First-principles data

* Cu2CdSnTe4 [I-42m, #121], +2.4% biaxial strain in the (110) plane: BEEF-vdW ΔE vs. the undeformed cell 7.723 meV/atom, average in-plane stress (tensile positive) 1.615 GPa
* ordered InP0.6Sb0.4 [Imm2, #44], +4.5% biaxial strain in the (001) plane: DFT (PBEsol) ΔE vs. the undeformed cell 23.82 meV/atom, average in-plane stress (tensile positive) 2.812 GPa
* Ba2PtNi3 [R-3m, #166], -2% uniaxial strain along [0001]: PET-OMat-S (machine-learned potential) ΔE vs. the undeformed cell 2.210 meV/atom, applied uniaxial stress (σ > 0 for tension) -1.870 GPa
* ZrPtS4 [P2/m, #10], +1% uniaxial strain along [001]: PET-OMat-S+D3(BJ) (machine-learned potential) ΔE vs. the undeformed cell 0.519 meV/atom, applied uniaxial stress (σ > 0 for tension) 0.817 GPa